DFT results

interstitial H near the interface of nitrided SiO2 on 4H-SiC(11-20) (d = 3.8 Å from interface 2 into a-SiO2, bonding: 1 N (q = +1), 1 Si (q = -1)) was studied in TASK (remark: one site in one model; its depth differs with its charge; the same calculation in HSE06 missed its lab check), where its thermodynamic charge-state transition energy (+1/-1) measured from the valence band top of 4H-SiC equals 2.02 eV.